At the r2SCAN level, a neutral In vacancy in Ba2InGa3 in Fmmm (24-atom cell) shows an electronic DOS in a window of about ±0.4 eV centered on the Fermi energy of 0.548 states/eV per atom.